Simulation summary

When P incorporated on the Se sublattice (PSe) in ordered MoSSe0.5Te0.5 (space group P3m1, trigonal) (1-in-4 replacement) is calculated with LDA (remark: doubtful: it includes the strain energy of another functional's geometry), the substitution energy E_sub is 1.12 eV.
When Sb incorporated on the Sn sublattice (SbSn) in SnSi2Ge3 (space group I-4m2, tetragonal) (1-in-5 replacement) is calculated with GGA-PBE, the substitution energy E_sub is 0.50 eV.